Simulation summary

monoclinic Zr3WSi2Ge2 (space group Pm, no. 6) by DFT (r2SCAN) → calculated band gap 0.0 eV
AlLuTa2O8 (space group P2) by hybrid DFT (HSE06) → calculated band gap 5.2 eV
Al2AsSb (space group P3m1) by GW (G0W0@PBE) → calculated band gap 1.1 eV
hexagonal Ru2Ta4C3N3 (space group P-62m, no. 189) by DFT (PBE) → calculated band gap 0.0 eV